Calculated properties

* Mo₂O₃ (R3̄c), +1.5% strain along the [112̄0] axis, no transverse cell relaxation: PBEsol+DMFT highest long-lived on-site d-electron moment in the paramagnetic (PM) phase 0.000 μ_B, max. instantaneous d moment 1.632 μ_B, quasi-particle mass in units of the bare band mass 1.146
* Sc₂Mn₂Ni₃Rh (Fmmm): PBEsol+DMFT highest long-lived on-site d-electron moment in the paramagnetic (PM) phase 3.634 μ_B, max. instantaneous d moment 3.768 μ_B
* epsilon-Co₃N: PBEsol+DMFT highest long-lived on-site d-electron moment in the paramagnetic (PM) phase 0.567 μ_B, max. instantaneous d moment 1.576 μ_B, quasi-particle mass in units of the bare band mass 2.168
* KRhSe₂ (R3̄m): PBEsol+DMFT highest long-lived on-site d-electron moment in the paramagnetic (PM) phase 0.000 μ_B, max. instantaneous d moment 1.167 μ_B
* rock-salt TiN (Fm-3m), -2.4% biaxial strain in the (111) plane: PBEsol+DMFT highest long-lived on-site d-electron moment in the paramagnetic (PM) phase 0.048 μ_B, max. instantaneous d moment 1.427 μ_B, quasi-particle mass in units of the bare band mass 1.170
* Co₃AgC (Pm3̄m): PBEsol+DMFT highest long-lived on-site d-electron moment in the paramagnetic (PM) phase 0.691 μ_B, max. instantaneous d moment 1.540 μ_B, quasi-particle mass in units of the bare band mass 2.775
* TiAl (Pmma): PBEsol+DMFT highest long-lived on-site d-electron moment in the paramagnetic (PM) phase 0.291 μ_B, max. instantaneous d moment 1.680 μ_B, quasi-particle mass in units of the bare band mass 1.281
* NiSc (Pm-3m): PBEsol+DMFT highest long-lived on-site d-electron moment in the paramagnetic (PM) phase 0.073 μ_B, max. instantaneous d moment 1.007 μ_B, quasi-particle mass in units of the bare band mass 1.160
* CoIn₄ (I4/mmm): PBEsol+DMFT highest long-lived on-site d-electron moment in the paramagnetic (PM) phase 0.363 μ_B, max. instantaneous d moment 1.402 μ_B, quasi-particle mass in units of the bare band mass 1.367
* YMoGe (P4/nmm): PBEsol+DMFT highest long-lived on-site d-electron moment in the paramagnetic (PM) phase 0.098 μ_B, max. instantaneous d moment 1.754 μ_B, quasi-particle mass in units of the bare band mass 1.040
* cubic perovskite BaNbO₃ (Pm3̄m): PBEsol+DMFT highest long-lived on-site d-electron moment in the paramagnetic (PM) phase 0.180 μ_B, max. instantaneous d moment 1.486 μ_B, quasi-particle mass in units of the bare band mass 1.223
* ThCr2Si2-type SrCo2Si2 (I4/mmm): PBEsol+DMFT highest long-lived on-site d-electron moment in the paramagnetic (PM) phase 0.105 μ_B, max. instantaneous d moment 1.353 μ_B, quasi-particle mass in units of the bare band mass 1.208
* YNi₂Ga (R3̄m): PBEsol+DMFT highest long-lived on-site d-electron moment in the paramagnetic (PM) phase 0.047 μ_B, max. instantaneous d moment 0.986 μ_B, quasi-particle mass in units of the bare band mass 1.176
* Hf₂MoFe (Fm3̄m): PBEsol+DMFT highest long-lived on-site d-electron moment in the paramagnetic (PM) phase 0.499 μ_B, max. instantaneous d moment 1.858 μ_B, quasi-particle mass in units of the bare band mass 1.314
* Ca₂FeCo₃Si₂P₂ (C2), (001) biaxial strain, ε = -2.4%: PBEsol+DMFT highest long-lived on-site d-electron moment in the paramagnetic (PM) phase 0.167 μ_B, max. instantaneous d moment 1.655 μ_B, quasi-particle mass in units of the bare band mass 1.279
* MoN₂ (P6₃/mmc): PBEsol+DMFT highest long-lived on-site d-electron moment in the paramagnetic (PM) phase 0.000 μ_B, max. instantaneous d moment 1.666 μ_B
* SrLaTi₂O₆ (I4̄2m): PBEsol+DMFT highest long-lived on-site d-electron moment in the paramagnetic (PM) phase 0.188 μ_B, max. instantaneous d moment 1.264 μ_B, quasi-particle mass in units of the bare band mass 1.378
* infinite-layer CaCuO₂, uniaxial strain ε = -2% along [100]: PBEsol+DMFT highest long-lived on-site d-electron moment in the paramagnetic (PM) phase 0.226 μ_B, max. instantaneous d moment 0.790 μ_B, quasi-particle mass in units of the bare band mass 2.027
* stannite Ag₂CoSnS₄: PBEsol+DMFT (remark: not the ground state) highest long-lived on-site d-electron moment in the paramagnetic (PM) phase 2.800 μ_B, max. instantaneous d moment 2.850 μ_B
* Ni₃In (Pm3̄m), uniaxial strain ε = -1% along [110]: PBEsol+DMFT highest long-lived on-site d-electron moment in the paramagnetic (PM) phase 0.203 μ_B, max. instantaneous d moment 1.001 μ_B, quasi-particle mass in units of the bare band mass 1.891
* TiNb2Sn (P42/mmc): PBEsol+DMFT highest long-lived on-site d-electron moment in the paramagnetic (PM) phase 0.338 μ_B, max. instantaneous d moment 1.754 μ_B, quasi-particle mass in units of the bare band mass 1.213
* YNb₂Al₄ (I4/mmm): PBEsol+DMFT highest long-lived on-site d-electron moment in the paramagnetic (PM) phase 0.129 μ_B, max. instantaneous d moment 1.759 μ_B, quasi-particle mass in units of the bare band mass 1.076
* CdI2-type TiTe₂: PBEsol+DMFT highest long-lived on-site d-electron moment in the paramagnetic (PM) phase 0.118 μ_B, max. instantaneous d moment 1.547 μ_B, quasi-particle mass in units of the bare band mass 1.153
* Ti₂Co (I4/mcm): PBEsol+DMFT highest long-lived on-site d-electron moment in the paramagnetic (PM) phase 0.180 μ_B, max. instantaneous d moment 1.651 μ_B, quasi-particle mass in units of the bare band mass 1.247
* CoNi₃Te₈ (R3̄): PBEsol+DMFT highest long-lived on-site d-electron moment in the paramagnetic (PM) phase 0.157 μ_B, max. instantaneous d moment 1.361 μ_B, quasi-particle mass in units of the bare band mass 1.301
* Ta4Nb3 (P6/mmm): PBEsol+DMFT highest long-lived on-site d-electron moment in the paramagnetic (PM) phase 0.094 μ_B, max. instantaneous d moment 1.720 μ_B, quasi-particle mass in units of the bare band mass 1.029
* Ti₂CrMo₃ (R3̄m): PBEsol+DMFT highest long-lived on-site d-electron moment in the paramagnetic (PM) phase 0.191 μ_B, max. instantaneous d moment 2.008 μ_B, quasi-particle mass in units of the bare band mass 1.172
* Hf₂Ru₆C (Fm3̄m): PBEsol+DMFT highest long-lived on-site d-electron moment in the paramagnetic (PM) phase 0.103 μ_B, max. instantaneous d moment 1.521 μ_B, quasi-particle mass in units of the bare band mass 1.149
* Ni₄Zn₃Al (I4/mmm), same cell size and shape as Pt₄Zn₃Al: PBEsol+DMFT highest long-lived on-site d-electron moment in the paramagnetic (PM) phase 0.071 μ_B, max. instantaneous d moment 0.958 μ_B, quasi-particle mass in units of the bare band mass 1.399
* WNi₂Ag (P4/mmm): PBEsol+DMFT highest long-lived on-site d-electron moment in the paramagnetic (PM) phase 0.056 μ_B, max. instantaneous d moment 1.032 μ_B, quasi-particle mass in units of the bare band mass 1.258
* Ni₂PtAg₃Bi₆ (R3̄), (0001) biaxial strain, ε = +1%: PBEsol+DMFT highest long-lived on-site d-electron moment in the paramagnetic (PM) phase 0.053 μ_B, max. instantaneous d moment 0.960 μ_B, quasi-particle mass in units of the bare band mass 1.111
* CsCl-type MnRh, (110) biaxial strain, ε = +0.8%: PBEsol+DMFT highest long-lived on-site d-electron moment in the paramagnetic (PM) phase 3.818 μ_B, max. instantaneous d moment 3.944 μ_B